First-principles data

Calculations on orthorhombic LaRhCu (space group Imma) with DFT-r2SCAN yield a C44 of 33.3 GPa, a C55 of 34.1 GPa and a C66 of 7.1 GPa.
Calculations on tetragonal Ca2CoPt4Ge3 (space group P-4m2) with DFT-r2SCAN yield a formation energy per atom of -0.74 eV/atom.
Calculations on tetragonal TiNbAu4 (space group P4/mmm) with DFT-r2SCAN yield a wavelength of the reflectance dip of 620 nm and a R at the reflectance dip of 49 %.
Calculations on monoclinic K3Sm2ErTe6 (space group C2/m) with r2SCAN+rVV10 yield a hole effective mass along the b axis of 0.38 mₑ, a hole eff. mass (a direction) of 0.38 mₑ and an out-of-plane hole effective mass (⊥ ab) of 2.2 mₑ.
With DFT-HSE06, we obtain for tetragonal Ba2MnUTe6 (space group I4/m) a calculated energy gap of 0.00 eV.
Calculations on tetragonal Sr3Sn4Bi (space group I4/mcm) with DFT-r2SCAN yield a Sr 4d partial density of states at the Fermi level per eV per Sr atom of 0.29, a Sn 5s partial density of states at the Fermi level per eV per Sn atom of 0.057, a Sn 5p partial density of states at the Fermi level per eV per Sn atom of 0.41, a Bi 6s partial density of states at the Fermi level per eV per Bi atom of 0.005 and a Bi 6p partial density of states at the Fermi level per eV per Bi atom of 1.47.
Calculations on tetragonal TaPt12Al3 (space group P4/mmm) with DFT-r2SCAN yield a V/N of 15.0 Å³/atom.
With DFT-r2SCAN, we obtain for tetragonal Ti2MnCu (space group P4/mmm) an unscreened Drude plasma energy of 5.27 eV, a minimum unscreened plasma energy over polarizations of 5.07 eV, a lowest volume plasmon energy Ep of 14.93 eV, a LSPR quality factor −ε′/ε″ (λ = 633 nm) of 0.25, a solar energy absorption of an opaque layer of 41 % and a luminous transmittance T_lum for a 10 nm thin film of 32 %.
With r2SCAN+rVV10, we obtain for triclinic C20H16Cl4 (space group P-1) a density-of-states mass of conduction electrons of 7.4 mₑ, an effective density of states in the conduction band at 300 K of 5e+20 cm^-3, a spacing of the two lowest CBs of 0.00 eV, a mh* of 8.0 mₑ, a hole density-of-states effective mass of 6.4 mₑ and a valence-band effective DOS at 300 K of 4e+20 cm^-3.
With DFT-r2SCAN, we obtain for the 197Au Mössbauer effect in cubic Ba2Sr6PdAu (space group Fm-3m) a Mössbauer quadrupole splitting of gold of 0.00 mm/s.
With DFT-r2SCAN, we obtain for tetragonal Sr2RhInN (space group P4/mmm) an elastic shear modulus of 23.2 GPa, a Young's modulus of 62.1 GPa, a ν of 0.34, a crystal density of 5.80 g/cc, a B of 54.7 GPa and a universal anisotropy index A^U of 17.
With DFT-r2SCAN, we obtain for Ba2Au5Ga (space group I4mm) an interband imaginary permittivity ε″ at 3 eV of 6.9 and an interband imaginary permittivity ε″ at 5 eV of 5.2.
With DFT-r2SCAN, we obtain for tetragonal Ni12SiAs3 (space group P4/mmm) an arsenic 4p occupation number per atom of 3.7 and an As 4p-band center vs. EF (occupied states) of -5.94 eV.
With DFT-r2SCAN, we obtain for Mg3Pd4Zn4 (space group I4/mmm) a calculated energy gap of 0.00 eV.
With DFT-r2SCAN, we obtain for tetragonal SrRh2As2 (space group P4/nmm) a main component Vzz of the EFG tensor at Sr of 0.21 ×10²¹ V/m², an EFG asymmetry (Sr) of 0.00, a magnitude of CQ(Sr) of 1.52 MHz and a highest Sr NQR frequency of 0.254 MHz.
Calculations on monoclinic Na4TcN3 (space group Cc) with DFT-r2SCAN yield a calculated direct gap Eg^dir of 2.13 eV.
Calculations on triclinic C26H32N8O6S2 (space group P-1) with r2SCAN+rVV10 yield an E(VB) − E(VB−1) of 0.00 eV.
With DFT-r2SCAN, we obtain for monoclinic YMn5Al7 (space group Cm) a free-carrier plasma frequency of 1.50 eV, an rms band velocity at the Fermi level of 1.57 ×10⁵ m/s, a bulk resistivity × electron mean free path of 37.3 ×10⁻¹⁶ Ω m², a lowest plasma frequency ωp of 1.32 eV, a Drude plasma energy (maximum over directions) of 1.60 eV and a resistivity–mean free path product along the best axis of 32.0 ×10⁻¹⁶ Ω m².
Calculations on hexagonal Zr5Si3P (space group P6_3/mcm) with DFT-r2SCAN yield a C11 of 290 GPa, a C12 of 73.4 GPa, a C13 of 81.6 GPa, a C33 of 202 GPa and a C44 of 92.5 GPa.
With DFT-r2SCAN, we obtain for orthorhombic Sc3RuGaAl2Ge2 (space group Amm2) a Ge 4p partial density of states at the Fermi level per eV per Ge atom of 0.083.
Calculations on rhombohedral Y2Pt2Zn15 (space group R-3m) with DFT-r2SCAN yield an optical dielectric constant (real part, 633 nm) of -9.6 and a dielectric loss factor ε″ at 633 nm wavelength of 16.
Calculations on tetragonal Sr4CdTl3 (space group I4/mmm) with DFT-r2SCAN yield an electronic density of states at the Fermi level N(EF) of 0.57 per eV per atom.
Calculations on monoclinic Sr4RhBi (space group C2/c) with DFT-r2SCAN yield a total DOS at the Fermi energy calculated with SOC of 0.41 per eV per atom.
With DFT-r2SCAN, we obtain for monoclinic Ca8MgAu2 (space group C2/m) a total DOS at the Fermi energy calculated with SOC of 0.73 per eV per atom.